r2SCAN-D4/SMD//B3LYP-D4 gives the Ge–Si bond-breaking reaction in the etching of SiGe by aqueous OH⁻ with N(CH₃)₄⁺, modeled by the GeH₂(OH)-SiH₃ cluster (with 3 extra water molecules treated explicitly, 1 mol L⁻¹ preassembled etchant, via an associative pathway) (remark: this method missed its lab check) a ΔG_PC relative to isolated reactants (T = 25 °C) of -8.1 kJ mol⁻¹. LC-ωPBE-D3(BJ)/SMD//B3LYP-D4 predicts that the aqueous cleavage of the Ta-N bond of TaO(OH)2-NHTaO(OH)2 (a cluster model of the oxidised surface of a nitride of Ta) by H2O2 (keeping its O-O bond) (3 further explicit waters, etchant at 1 mol/L, a path on which the metal first binds the new group) (remark: this method missed its lab check; includes the metal's uptake of water; the metal may hold too few waters; forms with a further bridge, which can be much lower, were left out) has a ΔG_PC relative to isolated reactants (T = 25 °C) of -199.4 kJ mol⁻¹. PBE0-D3(BJ)/SMD//B3LYP-D4 gives the wet-etch step in which aqueous F⁻ breaks the Si-Ge bond of the SiGe cluster model Si(OH)₂F-GeH₃ (with 3 extra explicit water molecules and 1 M etchant, via an associative route) (remark: this method missed its lab check) a ΔG_PC relative to isolated reactants (T = 25 °C) of -75.3 kJ mol⁻¹. ωB97M-V/C-PCM//B3LYP-D4 predicts that Ge-O bond breaking by HF(aq) in GeO₂ modeled as a Ge(OH)₃-OGe(OH)₃ cluster (with 6 extra explicit water molecules and 1 M etchant, via an associative route) (remark: this method missed its lab check) has a ΔG_PC relative to isolated reactants (T = 25 °C) of 15.5 kJ mol⁻¹. ωB97M-V/C-PCM//B3LYP-D4 predicts that Ta-O bond breaking by H₃PO₄(aq) in Ta₂O₅ modeled as a TaO(OH)₂-OTaO(OH)₂ cluster (6 additional explicit waters, etchant concentration 1 mol/L, via initial coordination of the entering group to the metal) (remark: this method missed its lab check; includes the metal's uptake of water; the metal may hold too few waters; forms with a further bridge, which can be much lower, were left out) has a ΔG_PC relative to isolated reactants (T = 25 °C) of -132.7 kJ mol⁻¹. PBE0-D3(BJ)/SMD//B3LYP-D4 predicts that the aqueous cleavage of the Ge-O bond of GeH3-OH by F⁻ (3 further explicit waters, etchant at 1 mol/L, associative path) (remark: this method missed its lab check) has a ΔG_PC relative to isolated reactants (T = 25 °C) of 85.0 kJ mol⁻¹. LC-ωPBE-D3(BJ)/SMD//B3LYP-D4 predicts that the rupture of the Si–N linkage of SiH(OH)₂-NHSiH₃, a molecular model of silicon nitride, by F⁻ together with NH₄⁺ in aqueous medium (with 3 extra water molecules treated explicitly, 1 mol L⁻¹ preassembled etchant, via an associative pathway) (remark: this method missed its lab check) has a ΔG_PC relative to isolated reactants (T = 25 °C) of -5.5 kJ mol⁻¹. LC-ωPBE-D3(BJ)/SMD//B3LYP-D4 predicts that the aqueous Si(GeH₃)(OH)₂-GeH₃ + OH⁻ reaction (Si–Ge cleavage, SiGe cluster model) (with 6 extra explicit water molecules and 1 M etchant, via an associative route) (remark: this method missed its lab check) has a ΔG_PC relative to isolated reactants (T = 25 °C) of -106.9 kJ mol⁻¹. DLPNO-CCSD(T)/CBS//B3LYP-D4 plus ωB97M-V/SMD solvation gives the aqueous cleavage of the Si-O bond of Si(OH)2F-OSiH3 (a cluster model of SiO2) by water (2 further explicit waters, in pure water, associative path) (remark: this method missed its lab check) a ΔG_PC relative to isolated reactants (T = 25 °C) of 27.7 kJ mol⁻¹. ωB97M-V/SMD//B3LYP-D4 gives the aqueous cleavage of the Ge-O bond of Ge(OGeH3)(OH)2-OGeH3 (a cluster model of GeO2) by HF2⁻ (3 further explicit waters, etchant at 1 mol/L, associative path) (remark: this method missed its lab check) a ΔG_PC relative to isolated reactants (T = 25 °C) of -9.7 kJ mol⁻¹. DLPNO-CCSD(T)/CBS//B3LYP-D4 plus ωB97M-V/SMD solvation predicts that Si-Si scission by OH⁻(aq) (Si model cluster: SiH(SiH₃)₂-SiH₃) (with 3 extra explicit water molecules and 1 M etchant, via an associative route) (remark: this method missed its lab check) has a ΔG_PC relative to isolated reactants (T = 25 °C) of -46.7 kJ mol⁻¹. ωB97M-V/SMD//B3LYP-D4 gives the attack of F⁻(aq) that cleaves the In–O linkage in In(OH)₂(H₂O)–OSi(OH)₃ (a molecular model of indium silicate) (3 additional explicit waters, etchant concentration 1 mol/L, via initial coordination of the entering group to the metal) (remark: this method missed its lab check; includes the metal's uptake of water; the metal may hold too few waters; forms with a further bridge, which can be much lower, were left out) a ΔG_PC relative to isolated reactants (T = 25 °C) of -18.1 kJ mol⁻¹. r2SCAN-D4/SMD//B3LYP-D4 gives the aqueous cleavage of the Si-N bond of Si(NHSiH3)2(NH2)-NHSiH3 (a cluster model of silicon nitride) by HF with H3PO4 (3 further explicit waters, etchant at 1 mol/L, its parts already together, associative path) (remark: this method missed its lab check) a ΔG_PC relative to isolated reactants (T = 25 °C) of -94.2 kJ mol⁻¹. ωB97M-V/C-PCM//B3LYP-D4 predicts that Ti-O bond breaking by H₃PO₄(aq) in TiO₂ modeled as a Ti(OH)₃-OTi(OH)₃ cluster (no extra explicit waters, [etchant] = 1 mol/L, route where the incoming group first coordinates the metal) (remark: this method missed its lab check; includes the metal's uptake of water; the metal may hold too few waters; forms with a further bridge, which can be much lower, were left out) has a ΔG_PC relative to isolated reactants (T = 25 °C) of 11.2 kJ mol⁻¹. PBE0-D3(BJ)/SMD//B3LYP-D4 gives the rupture of the Si–N linkage of Si(OH)₂F-NHSiH₃, a molecular model of silicon nitride, by F⁻ together with NH₄⁺ in aqueous medium (with 3 extra water molecules treated explicitly, 1 mol L⁻¹ preassembled etchant, via an associative pathway) (remark: this method missed its lab check) a ΔG_PC relative to isolated reactants (T = 25 °C) of -22.6 kJ mol⁻¹. ωB97M-V/C-PCM//B3LYP-D4 predicts that the aqueous cleavage of the Si-N bond of Si(NH2)2(OH)-NHSiH3 (a cluster model of silicon nitride) by H3PO4 (6 further explicit waters, etchant at 1 mol/L, associative path) (remark: this method missed its lab check) has a ΔG_PC relative to isolated reactants (T = 25 °C) of -76.1 kJ mol⁻¹. r2SCAN-D4/SMD//B3LYP-D4 gives the Si-N bond-breaking reaction in wet etching of silicon nitride (modeled as a Si(NH₂)(OH)₂-NHSiH₃ cluster) by aqueous OH⁻ with N(CH₃)₄⁺ (with 3 extra water molecules treated explicitly, 1 mol L⁻¹ preassembled etchant, via an associative pathway) (remark: this method missed its lab check) a ΔG_PC relative to isolated reactants (T = 25 °C) of -42.4 kJ mol⁻¹. r2SCAN-D4/SMD//B3LYP-D4 gives the aqueous cleavage of the Si-O bond of Si-OH at a corner of the cube Si8O12, whose other corners bear H (a cluster model of SiO2) by water (+3 explicit H2O, pure H2O, associative) (remark: this method missed its lab check) a ΔG_PC relative to isolated reactants (T = 25 °C) of 12.4 kJ mol⁻¹. PBE0-D3(BJ)/SMD//B3LYP-D4 gives HF-induced splitting of Zr(OH)₂F-OZr(OH)₃ (ZrO₂ model cluster) at its Zr–O bond with H₃O⁺ as co-reactant under aqueous conditions (pathway with the new ligand coordinating to the metal first, 3 additional explicit waters, preformed etchant complex at 1 mol/L) (remark: this method missed its lab check; includes the metal's uptake of water; the metal may hold too few waters; forms with a further bridge, which can be much lower, were left out) a ΔG_PC relative to isolated reactants (T = 25 °C) of -128.6 kJ mol⁻¹. ωB97M-V/SMD//B3LYP-D4 predicts that the aqueous cleavage of the Ge-Ge bond of Ge(OH)2-Ge on an edge of a ten-atom cage cut from germanium and capped with H, as on a (100) face (a cluster model of germanium) by OH⁻ (with 3 extra explicit water molecules and 1 M etchant, via an associative route) (remark: this method missed its lab check) has a ΔG_PC relative to isolated reactants (T = 25 °C) of 14.2 kJ mol⁻¹. r2SCAN-D4/SMD//B3LYP-D4 gives the aqueous cleavage of the Ta-O bond of TaO(OH)2-OTaO(OH)2 (a cluster model of Ta2O5) by HF2⁻ (1 further explicit water, etchant at 1 mol/L, a path on which the metal first binds the new group) (remark: this method missed its lab check; includes the metal's uptake of water; the metal may hold too few waters; with so few waters the separated reactants lie too high, so the etchant seems too reactive; forms with a further bridge, which can be much lower, were left out) a ΔG_PC relative to isolated reactants (T = 25 °C) of -84.9 kJ mol⁻¹. ωB97M-V/C-PCM//B3LYP-D4 predicts that the cleavage by aqueous H₂F₃⁻ of the Si–O bond in the PSG cluster model Si(OH)₃-OPO(OH)₂ (with 3 extra explicit water molecules and 1 M etchant, via an associative route) (remark: this method missed its lab check) has a ΔG_PC relative to isolated reactants (T = 25 °C) of -36.4 kJ mol⁻¹. PBE0-D3(BJ)/SMD//B3LYP-D4 gives the Zr-O bond-breaking reaction in wet etching of Zr silicate by aqueous HF (cluster model Zr(OSiH₃)₂(OH)-OSiH₃) (3 additional explicit waters, etchant concentration 1 mol/L, via initial coordination of the entering group to the metal) (remark: this method missed its lab check; includes the metal's uptake of water; the metal may hold too few waters; forms with a further bridge, which can be much lower, were left out) a ΔG_PC relative to isolated reactants (T = 25 °C) of -25.6 kJ mol⁻¹.